Calculated properties

1. HfF$_4$(100) surface, ligand transfer F* + BBr3 → Br* + BFBr2, which hands Br to a top Hf atom (originally bonded to 6 F), 1.52 nm² surface cell: r2SCAN+rVV10 bromine-hafnium distance in the transition-state geometry, for the bond that forms 2.83 Å, boron-fluorine distance in the transition-state geometry, for the bond that forms 1.98 Å, boron-bromine distance in the transition-state geometry, for the bond that breaks 2.05 Å, fluorine-hafnium distance in the transition-state geometry, for the bond that breaks 1.98 Å, lower bound on the imaginary frequency of the first-order saddle point 220 cm⁻¹
2. interstitial H in a non-crystalline In-Ga-Zn mixed oxide (In:Ga:Zn = 3:1:1 by moles of metal): HISS (remark: a learned potential made the glass; not checked against measurements; leaves out levels buried in the valence band; some of its traps are shallow in r2SCAN, and may ionise in a larger cell) standard deviation over sites of the filled Kohn-Sham defect level (charge -1, as a hydroxyl beside two trapped electrons) 0.47 eV